{"formula": "Al5GaSb6", "sg": "R3", "case": "point defect Cd_Ga, 1 in 4", "xc": "PET-OMAD-S (machine-learned potential)", "energy of substitution [eV]": 0.57}
{"formula": "Ga2Cu2ScY", "sg": "P-3m1", "case": "point defect Zr_Sc, 1 in 6", "xc": "r2SCAN", "energy of substitution [eV]": 0.26}
{"formula": "Al2Pt4LaMg", "sg": "R-3m", "case": "point defect Cd_Al, 1 in 8", "xc": "TM", "remark": "doubtful: it includes the strain energy of another functional's geometry", "energy of substitution [eV]": 1.48}
{"formula": "Rb3WO3F3", "sg": "R3", "case": "P substituting for O, 1 in 9", "xc": "optB88-vdW", "remark": "doubtful: it includes the strain energy of another functional's geometry", "energy of substitution [eV]": 5.97}
{"formula": "Ti3HfC2As2", "sg": "P3m1", "case": "point defect Ta_Ti (site 1 of 3), 1 in 12", "xc": "PET-OMat-S (machine-learned potential)", "energy of substitution [eV]": 0.34}
{"formula": "scheelite-type BiLiF4", "case": "point defect O_F, 1 in 16", "xc": "r2SCAN", "energy of substitution [eV]": 3.84}
{"formula": "SrH2O2", "sg": "Pnma", "case": "point defect Pb_Sr, 1 in 8", "xc": "LDA", "remark": "doubtful: it includes the strain energy of another functional's geometry", "energy of substitution [eV]": 4.31}
{"formula": "Ba2MgAl2As4", "sg": "P-1", "case": "Ag substituting for Mg, 1 in 4", "xc": "PBEsol", "remark": "doubtful", "energy of substitution [eV]": 1.59}
{"formula": "Zr6MgN", "sg": "P-1", "case": "point defect Nb_Zr (14-fold site), 1 in 18", "xc": "PBEsol", "energy of substitution [eV]": 0.62}
{"formula": "ThTa2O7", "sg": "C2/m", "case": "F substituting for O (site 1 of 7), 1 in 28", "xc": "r2SCAN+rVV10", "remark": "doubtful: it includes the strain energy of another functional's geometry", "energy of substitution [eV]": 0.95}
{"formula": "Ag2SeO4 (silver(I) selenate)", "sg": "Fddd", "case": "point defect Zn_Ag, 1 in 8", "xc": "r2SCAN", "energy of substitution [eV]": -0.85}
{"formula": "rock-salt hafnium(IV) carbide", "sg": "Fm-3m", "case": "point defect Rh_Hf, 1 in 16", "xc": "r2SCAN", "energy of substitution [eV]": 4.61}
{"formula": "quadruple perovskite V4Cu3NaO12", "case": "point defect Zn_Cu, 1 in 6", "xc": "r2SCAN", "energy of substitution [eV]": -1.46}
{"formula": "InBiAg2S4", "sg": "Pmn21", "case": "point defect Sn_In, 1 in 4", "xc": "AM05", "remark": "doubtful: it includes the strain energy of another functional's geometry", "energy of substitution [eV]": 0.90}
{"formula": "Ti2WZr2C5", "sg": "R3m", "case": "point defect Ta_Zr (site 1 of 2), 1 in 8", "xc": "PBEsol", "energy of substitution [eV]": -0.09}
{"formula": "GaLiSi2O6 clinopyroxene", "sg": "C2/c", "case": "point defect Ge_Si, 1 in 8", "xc": "PBEsol", "energy of substitution [eV]": 3.63}
{"formula": "Sc2C3N6", "sg": "R-3c", "case": "Ge substituting for C, 1 in 12", "xc": "r2SCAN", "energy of substitution [eV]": 2.87}
{"formula": "CdAg4Ge2S7", "sg": "Cc", "case": "point defect Zn_Ge (site 2 of 2), 1 in 4", "xc": "PBEsol", "energy of substitution [eV]": 0.62}
{"formula": "Al2GaIn4As7", "sg": "Cm", "case": "point defect Sb_As (site 3 of 7), 1 in 21", "xc": "optPBE-vdW", "remark": "doubtful: it includes the strain energy of another functional's geometry", "energy of substitution [eV]": 0.47}
{"formula": "Rh2MnTi3", "sg": "P4/mmm", "case": "point defect W_Ti (14-fold site), 1 in 12", "xc": "PET-OMat-S (machine-learned potential)", "remark": "doubtful: it relaxed to a cell whose proportions differ from the given one's by over 8%", "energy of substitution [eV]": 1.49}
{"formula": "Al8Cu3Ag2", "sg": "Cmmm", "case": "point defect In_Ag, 1 in 4", "xc": "PBEsol", "energy of substitution [eV]": 1.31}
{"formula": "WMoS3Se", "sg": "P-6m2", "case": "Ti substituting for W (site 2 of 2), 1 in 6", "xc": "MACE-MPA-0+D3(BJ) (machine-learned potential)", "energy of substitution [eV]": -0.93}
{"formula": "Zn2PBr", "sg": "P-4m2", "case": "S substituting for Br, 1 in 8", "xc": "WC", "remark": "doubtful: it includes the strain energy of another functional's geometry", "energy of substitution [eV]": 0.67}
{"formula": "ZrSn3S6Te2", "sg": "Cm", "case": "Cl substituting for S (site 2 of 4), 1 in 12", "xc": "PET-OMat-S (machine-learned potential)", "energy of substitution [eV]": -0.99}